Calculated properties

amorphous Ga-Zn oxide (Ga:Zn = 5:1), Ga atom (with a share of the trapped electrons; neighbours O at 1.90, 1.93 and 2.05 Å; nearest metal Ga at 2.49 Å; 1.74 Å from the defect) at an O vacancy (charge 0; the missing O was bonded to 3 Ga; nearest metals Ga at 1.5 Å, Ga at 1.7 Å, Ga at 2.4 Å, Ga at 3.1 Å and Ga at 3.4 Å); HSE06 on r2SCAN geometries (remark: such values missed their lab check; a learned potential made the glass); ⁷¹Ga quadrupole coupling constant (C_Q): -36.9 MHz; asymmetry parameter η of the electric field gradient tensor: 0.52
amorphous oxide with a metal composition of In:Ga:Zn = 2:3:1, Ga atom (neighbours O at 1.88, 1.95, 1.97 and 2.03 Å; H at 1.58 Å; nearest metal Ga at 2.99 Å; 1.58 Å from the defect) at an O vacancy holding two H (charge 0; as two H on metals; the missing O was bonded to 1 In, 2 Ga and 1 Zn; nearest metals Ga at 2.0 Å, Ga at 2.2 Å, In at 2.3 Å, Zn at 2.8 Å and Ga at 3.4 Å); HSE06 on r2SCAN geometries (remark: such values missed their lab check; a learned potential made the glass; the sign means little, as η is near 1); ⁷¹Ga quadrupole coupling constant (C_Q): -30.1 MHz; asymmetry parameter η of the electric field gradient tensor: 0.99
amorphous gallium-zinc oxide (1:1 Ga:Zn), Ga atom (bonded to 4 O; 3.48 Å from the defect) at an O vacancy holding one H (charge -1; as H on metal; the missing O was bonded to 2 Ga and 1 Zn; nearest metals Ga at 1.4 Å, Ga at 2.0 Å, Zn at 2.0 Å, Ga at 3.3 Å and Ga at 3.5 Å); HSE06 on r2SCAN geometries (remark: such values missed their lab check; a learned potential made the glass; metals trap two of the electrons; includes a lasting rearrangement of the glass); ⁷¹Ga quadrupole coupling constant (C_Q): -15.3 MHz
amorphous indium-gallium oxide (1:5 In:Ga), Ga atom (bonded to 4 O at 1.80 to 1.93 Å), pristine structure from quench run 8; r²SCAN (remark: such values missed their lab check; a learned potential made the glass); ⁷¹Ga quadrupole coupling constant (C_Q): -26.7 MHz; asymmetry parameter η of the electric field gradient tensor: 0.71
amorphous In-Ga-Zn oxide (In:Ga:Zn = 3:1:1), Ga atom (bonded to 4 O; 3.75 Å from the defect) at an O vacancy (charge +2; the missing O was bonded to 3 In; nearest metals In at 2.2 Å, In at 2.5 Å, In at 3.1 Å, Ga at 3.5 Å and In at 3.5 Å); HSE06 on r2SCAN geometries (remark: such values missed their lab check; a learned potential made the glass); ⁷¹Ga quadrupole coupling constant (C_Q): 28.9 MHz
Ga2O3 in the amorphous state, Ga atom (bonded to 4 O; 3.56 Å from the defect) at interstitial H (charge -1; as a hydroxyl; nearest metals Ga at 2.4 Å, Ga at 2.6 Å, Ga at 2.6 Å, Ga at 2.7 Å and Ga at 2.8 Å); r²SCAN (remark: such values missed their lab check; a learned potential made the glass; metals trap two of the electrons; includes a lasting rearrangement of the glass); ⁷¹Ga quadrupole coupling constant (C_Q): 5.0 MHz; asymmetry parameter η of the electric field gradient tensor: 0.78
a-InGaZnO4 cooled at a rate of 3 × 10¹² K/s, Ga atom (bonded to 4 O; 3.69 Å from the defect) at an O vacancy with one H 2.2 Å away (charge -1; as H on metal; the missing O was bonded to 2 Ga and 1 Zn; the metals nearest to the vacant site are Ga at 1.6 Å, Ga at 1.6 Å, Zn at 2.1 Å, Ga at 3.2 Å and Zn at 3.4 Å); r²SCAN (remark: such values missed their lab check; a learned potential made the glass; metals trap two of the electrons, and in HSE06 such forms are almost never as stable as charge +1); ⁷¹Ga quadrupole coupling constant (C_Q): -20.4 MHz; asymmetry parameter η of the electric field gradient tensor: 0.67
amorphous In-Ga-Zn oxide (In:Ga:Zn = 5:1:6), Ga atom (bonded to 4 O; 3.84 Å from the defect) at an O vacancy holding one H (charge -1; as H on metal; the missing O was bonded to 4 Zn; nearest metals Zn at 1.8 Å, Zn at 1.9 Å, Zn at 2.1 Å, Zn at 2.1 Å and Ga at 3.5 Å); r²SCAN (remark: such values missed their lab check; a learned potential made the glass; it may ionize in a larger cell; metals trap two of the electrons, and in HSE06 such forms are almost never as stable as charge +1); ⁷¹Ga quadrupole coupling constant (C_Q): 7.5 MHz; asymmetry parameter η of the electric field gradient tensor: 0.54
amorphous Ga-Zn oxide (Ga:Zn = 2:1), Ga atom (bonded to 4 O; 3.23 Å from the defect) at interstitial H (charge -1; as H on metal; nearest metals Ga at 1.6 Å, Ga at 2.5 Å, Zn at 2.6 Å, Ga at 2.9 Å and Ga at 3.1 Å); LAK on r2SCAN geometries (remark: such values missed their lab check; a learned potential made the glass; usually not the lowest form at this charge); ⁷¹Ga quadrupole coupling constant (C_Q): 10.7 MHz
amorphous gallium-zinc oxide (1:2 Ga:Zn), Ga atom (bonded to 4 O; 3.93 Å from the defect) at interstitial H (charge -1; as H on metal; nearest metals Ga at 1.7 Å, Zn at 1.7 Å, Ga at 2.6 Å, Zn at 2.9 Å and Zn at 3.3 Å); HSE06 on r2SCAN geometries (remark: such values missed their lab check; a learned potential made the glass; usually not the lowest form at this charge); ⁷¹Ga quadrupole coupling constant (C_Q): 18.7 MHz
amorphous indium-gallium oxide (1:2 In:Ga), Ga atom (bonded to 5 O; 3.56 Å from the defect) at an O vacancy (charge 0; the missing O was bonded to 1 In and 2 Ga; nearest metals Ga at 1.5 Å, In at 1.9 Å, Ga at 2.4 Å, In at 3.2 Å and Ga at 3.6 Å); LAK on r2SCAN geometries (remark: such values missed their lab check; a learned potential made the glass); ⁷¹Ga quadrupole coupling constant (C_Q): -12.4 MHz
amorphous oxide with a metal composition of In:Ga:Zn = 3:2:1, Ga atom (bonded to 4 O; 2.52 Å from the defect) at interstitial H (charge -1; as a hydroxyl; nearest metals Ga at 2.4 Å, Ga at 2.5 Å, Zn at 2.5 Å, In at 2.7 Å and In at 2.7 Å); HSE06 on r2SCAN geometries (remark: such values missed their lab check; a learned potential made the glass; it may ionize in a larger cell; metals trap two of the electrons, and in HSE06 such forms are almost never as stable as charge +1); ⁷¹Ga quadrupole coupling constant (C_Q): 19.2 MHz
amorphous In-Ga oxide (In:Ga = 2:1), Ga atom (bonded to 5 O at 1.89 to 2.07 Å), defect-free, quenched sample 8; r²SCAN (remark: such values missed their lab check; a learned potential made the glass); ⁷¹Ga quadrupole coupling constant (C_Q): -10.4 MHz; asymmetry parameter η of the electric field gradient tensor: 0.86
amorphous oxide with a metal composition of In:Ga:Zn = 1:1:2, Ga atom (with a share of the trapped electrons; neighbours O at 1.86, 1.94 and 2.00 Å; nearest metal Zn at 2.47 Å; 1.85 Å from the defect) at an O vacancy (charge 0; the missing O was bonded to 2 Ga and 1 Zn; nearest metals Zn at 1.5 Å, Ga at 1.8 Å, Ga at 2.1 Å, Zn at 3.1 Å and Zn at 3.3 Å); r²SCAN (remark: such values missed their lab check; a learned potential made the glass; includes a lasting rearrangement of the glass); ⁷¹Ga quadrupole coupling constant (C_Q): -19.4 MHz; asymmetry parameter η of the electric field gradient tensor: 0.26
amorphous oxide with a metal composition of In:Ga:Zn = 1:4:1, Ga atom (bonded to 4 O; to 5 O without the defect; 2.05 Å from the defect) at an O vacancy (charge +2; the missing O was bonded to 2 Ga and 1 Zn; nearest metals Ga at 2.0 Å, Ga at 2.3 Å, Ga at 2.6 Å, Zn at 2.7 Å and In at 3.4 Å); LAK on r2SCAN geometries (remark: such values missed their lab check; a learned potential made the glass; includes a lasting rearrangement of the glass); ⁷¹Ga quadrupole coupling constant (C_Q): 25.0 MHz
amorphous indium-gallium oxide (1:1 In:Ga), Ga atom (neighbours O at 1.85, 1.88, 1.94 and 1.95 Å; H at 1.77 Å; nearest metal Ga at 2.93 Å; 1.77 Å from the defect) at interstitial H (charge -1; as H on metal; nearest metals Ga at 1.8 Å, In at 2.1 Å, In at 2.3 Å, In at 3.0 Å and Ga at 3.3 Å); r²SCAN (remark: such values missed their lab check; a learned potential made the glass; usually not the lowest form at this charge); ⁷¹Ga quadrupole coupling constant (C_Q): 18.5 MHz; asymmetry parameter η of the electric field gradient tensor: 0.69
amorphous In-Ga-Zn oxide (In:Ga:Zn = 4:1:1), Ga atom (bonded to 4 O; 3.94 Å from the defect) at an O vacancy (charge 0; the missing O was bonded to 4 In; nearest metals In at 1.6 Å, In at 1.9 Å, In at 2.0 Å, In at 2.7 Å and In at 3.6 Å); HSE06 on r2SCAN geometries (remark: such values missed their lab check; a learned potential made the glass); ⁷¹Ga quadrupole coupling constant (C_Q): 21.1 MHz
amorphous oxide with a metal composition of In:Ga:Zn = 1:3:6, Ga atom (with a share of the trapped electrons; neighbours O at 1.88, 1.89 and 1.96 Å; nearest metal Ga at 2.39 Å; 1.73 Å from the defect) at an O vacancy with one H 3.7 Å away (charge -1; as H on metal; the missing O was bonded to 1 Ga and 3 Zn; the metals nearest to the vacant site are Ga at 1.3 Å, Ga at 1.7 Å, Zn at 2.3 Å, Zn at 3.3 Å and Zn at 3.4 Å); r²SCAN (remark: such values missed their lab check; a learned potential made the glass; metals trap two of the electrons, and in HSE06 such forms are almost never as stable as charge +1); ⁷¹Ga quadrupole coupling constant (C_Q): -27.2 MHz; asymmetry parameter η of the electric field gradient tensor: 0.35
amorphous In-Ga-Zn oxide (In:Ga:Zn = 3:1:2), Ga atom (bonded to 4 O; 3.75 Å from the defect) at two interstitial H from a split H2 (charge 0; as one H on metal and a hydroxyl; the metals nearest to either H are Zn at 1.6 Å, Zn at 1.9 Å, Ga at 2.3 Å, Zn at 2.5 Å and In at 2.7 Å); r²SCAN (remark: such values missed their lab check; a learned potential made the glass; includes a lasting rearrangement of the glass); ⁷¹Ga quadrupole coupling constant (C_Q): 11.5 MHz; asymmetry parameter η of the electric field gradient tensor: 0.43
amorphous oxide with a metal composition of In:Ga:Zn = 1:2:1, Ga atom (neighbours O at 1.82, 1.87, 1.99, 2.01 and 2.03 Å; nearest metal In at 3.12 Å; 2.8 Å from the defect) at interstitial H (charge +1; as a hydroxyl; nearest metals Zn at 2.3 Å, In at 2.4 Å, Ga at 2.6 Å, In at 2.6 Å and Ga at 2.8 Å); LAK on r2SCAN geometries (remark: such values missed their lab check; a learned potential made the glass); ⁷¹Ga quadrupole coupling constant (C_Q): -20.7 MHz; asymmetry parameter η of the electric field gradient tensor: 0.57
amorphous indium-gallium oxide (3:1 In:Ga), Ga atom (bonded to 4 O at 1.84 to 1.88 Å), pristine structure from quench run 6; HSE06 on r2SCAN geometries (remark: such values missed their lab check; a learned potential made the glass); ⁷¹Ga quadrupole coupling constant (C_Q): -14.5 MHz
amorphous gallium-zinc oxide (1:5 Ga:Zn), Ga atom (bonded to 4 O; 3.62 Å from the defect) at an O vacancy (charge +2; the missing O was bonded to 2 Ga and 1 Zn; nearest metals Ga at 1.9 Å, Zn at 2.2 Å, Zn at 3.3 Å, Zn at 3.5 Å and Zn at 3.5 Å); HSE06 on r2SCAN geometries (remark: such values missed their lab check; a learned potential made the glass; includes a lasting rearrangement of the glass); ⁷¹Ga quadrupole coupling constant (C_Q): 19.3 MHz
amorphous oxide with a metal composition of In:Ga:Zn = 1:1:4, Ga atom (bonded to 4 O; 3.66 Å from the defect) at interstitial H (charge -1; as a hydroxyl; nearest metals Zn at 2.4 Å, Ga at 2.6 Å, Zn at 2.6 Å, Ga at 2.7 Å and Zn at 2.8 Å); LAK on r2SCAN geometries (remark: such values missed their lab check; a learned potential made the glass; the structure isn't a minimum in HSE06; it may ionize in a larger cell; metals trap two of the electrons, and in HSE06 such forms are almost never as stable as charge +1; includes a lasting rearrangement of the glass); ⁷¹Ga quadrupole coupling constant (C_Q): 10.0 MHz